[PET-MAD-S 1.6 (machine-learned potential)] Ag3PtGa3Ge2 (space group P-62m): elastic modulus C11 = 89.92 GPa, elastic modulus C12 = 102.7 GPa, elastic modulus C13 = 73.32 GPa, elastic modulus C33 = 66.42 GPa, elastic modulus C44 = -2.83 GPa
[WC] TaPt6Sb (space group P4/mmm): mean density of states in a window of roughly ±0.2 eV centred on EF = 0.742 states/eV per atom
[r2SCAN+rVV10] Mn3Fe2Ni2 (space group R3m): mean density of states in a window of roughly ±0.2 eV centred on EF = 1.485 states/eV per atom
[AM05] ordered Al0.5Ga0.5Te (space group P4/nmm), biaxially strained by -1% in the (001) plane (remark: doubtful: the k-mesh, or the interpolation on it, may be too coarse): mean density of states in a window of roughly ±0.2 eV centred on EF = 0.429 states/eV per atom